compound  symmetry  system  functional  remark  result
Sc₆P₂As₃Sb  C2/m, #12  Ge substitutional on P (Ge_P), 1/6 substitution  LDA  -  density of states within about 0.4 eV of the Fermi level 0.220 states/eV per atom
CsCl-type PdIn  -  -  AM05  -  density of states within about 0.4 eV of the Fermi level 0.341 states/eV per atom
Sr₄TaTi₃O₁₂  Im3̄m, #229  neutral Ti-on-Sr antisite (Ti_Sr), periodic cell with 40 atoms  GGA-PBEsol  -  density of states within about 0.4 eV of the Fermi level 0.396 states/eV per atom
Sr₄YSe₅  I4/m, #87  neutral vacancy on the Se sublattice (V_Se) (next to 4 Sr and 2 Y), periodic cell with 30 atoms  GGA-PBEsol  -  density of states within about 0.4 eV of the Fermi level 0.302 states/eV per atom
Sc4BiAsSe2  P2/m  neutral As vacancy, 32-atom cell  r²SCAN  -  density of states within about 0.4 eV of the Fermi level 0.504 states/eV per atom
Hf₃TiSe₅Te₃  P3m1, #156  Cl substitutional on Se (Cl_Se) (site 5 of 5), dopant: Cl, 20%  LDA  -  density of states within about 0.4 eV of the Fermi level 0.420 states/eV per atom
Nb₃W₅  Im3̄m, #229  neutral W-on-Nb antisite (W_Nb), periodic cell with 32 atoms  HSE  -  density of states within about 0.4 eV of the Fermi level 0.398 states/eV per atom
Ca₂YPt₉  C2/m, #12  Hf substitutional on Ca (Hf_Ca), 1/6 substitution  r²SCAN+D3(BJ)  -  density of states within about 0.4 eV of the Fermi level 0.621 states/eV per atom
Cu3Au-type TiIr₃  -  W substitutional on Ir (W_Ir), dopant: W, 4.17%  HSE  -  density of states within about 0.4 eV of the Fermi level 0.456 states/eV per atom
CaPd₂Ga₃  P6/mmm, #191  Y substitutional on Ca (Y_Ca), 1/6 substitution  r²SCAN+SOC  -  density of states within about 0.4 eV of the Fermi level 0.404 states/eV per atom
YRh₂GaSi  P4/nmm, #129  -  mBEEF  -  density of states within about 0.4 eV of the Fermi level 0.535 states/eV per atom
Sc₄InN₃  P6₃/mmc, #194  neutral vacancy on the N sublattice (V_N) (site 2 of 2), periodic cell with 48 atoms  r²SCAN+SOC  -  density of states within about 0.4 eV of the Fermi level 0.295 states/eV per atom
Sc₅Rh₄Sn  P4/mmm, #123  neutral Rh-on-Sc antisite (Rh_Sc) (site 3 of 3), periodic cell with 40 atoms  r²SCAN+rVV10  -  density of states within about 0.4 eV of the Fermi level 0.424 states/eV per atom
Sr₄Au₅Ge₃  Cm, #8  neutral He interstitial defect (Heᵢ), periodic cell with 36 atoms  GGA-PBEsol  doubtful: the average over energy may be far from the value at the Fermi level itself, and can even change the other way  density of states within about 0.4 eV of the Fermi level 0.346 states/eV per atom
Pt2AgAuGa4  Pm  -  r²SCAN+SOC  -  density of states within about 0.4 eV of the Fermi level 0.257 states/eV per atom
ScFeAl₅  P4/mmm, #123  -  GGA-PBEsol  doubtful: the average over energy may be far from the value at the Fermi level itself, and can even change the other way  density of states within about 0.4 eV of the Fermi level 0.442 states/eV per atom
theta-TaN  P-6m2  -  HSE  -  density of states within about 0.4 eV of the Fermi level 0.025 states/eV per atom
W₃ReSe₄Te₄  Imm2, #44  -  r²SCAN+D3(BJ)  -  density of states within about 0.4 eV of the Fermi level 0.197 states/eV per atom; shear modulus (Hill average) 30.38 GPa; Young's modulus (Hill average) 73.83 GPa; Poisson's ratio (Hill average) 0.215
ScTi₃  P6₃/mmc, #194  Hf substitutional on Sc (Hf_Sc), 1/6 substitution  OFR2  -  density of states within about 0.4 eV of the Fermi level 1.184 states/eV per atom
MnFe₁₅  Pm3̄m, #221  -  MS-B86bl  doubtful  density of states within about 0.4 eV of the Fermi level 0.883 states/eV per atom; spin polarisation near the Fermi level 9.28 %; largest spin moment on one atom 2.436 μB
PdSn₂  Fm3̄m, #225  -  HSE  doubtful  density of states within about 0.4 eV of the Fermi level 0.299 states/eV per atom
ScAg₂Sb  P4/mmm, #123  Ta substitutional on Sc (Ta_Sc), 1/8 substitution  r²SCAN  -  density of states within about 0.4 eV of the Fermi level 0.321 states/eV per atom
Ti₂SiAsTe₂  -  neutral vacancy on the Si sublattice (V_Si) in a sheet, periodic cell with 24 atoms  HSE  -  density of states within about 0.4 eV of the Fermi level 0.364 states/eV per atom
NbIr₇  Fm3̄m, #225  neutral vacancy on the Ir sublattice (V_Ir) (next to 12 Ir), periodic cell with 32 atoms  HSE  -  density of states within about 0.4 eV of the Fermi level 0.541 states/eV per atom